First-principles data

monoclinic hafnium oxide, pair made of Sr incorporated on the Hf sublattice and W incorporated on the Hf sublattice (Sr_Hf–W_Hf), charge state -1, total spin 1/2, approximate point group C1 | r²SCAN on HSE06 geometries | net spin on all the Hf atoms: 0.04 electrons | net spin on all the O atoms: 0.24 electrons | net spin on all the Sr atoms: 0.00 electrons | net spin on all the W atoms: 0.72 electrons